[r2SCAN+rVV10] adsorbate-free m-ZrO₂(1̄11), top Zr atom (originally bonded to 6 O) carrying 1 CH3COO (the surface has 1 H on its O atoms), 1.33 nm² cell: atomic charge of Zr from Bader analysis = 2.72 e, overall QTAIM (Bader) charge of the ligands = -0.73 e, Δz(Zr), outward positive = 0.05 Å, bond length from the Zr atom to its nearest bonded surface atom = 2.09 Å, number of remaining Zr–surface bonds = 6
[r2SCAN+rVV10] β-ZrF₄ (100) facet, top Zr atom (originally bonded to 6 F) carrying 4 Cl (the surface has 4 F fewer), 1.54 nm² cell (remark: a state may be metastable): atomic charge of Zr from Bader analysis = 2.61 e, overall QTAIM (Bader) charge of the ligands = -2.42 e, Δz(Zr), outward positive = 0.14 Å, bond length from the Zr atom to its nearest bonded surface atom = 2.07 Å, number of remaining Zr–surface bonds = 3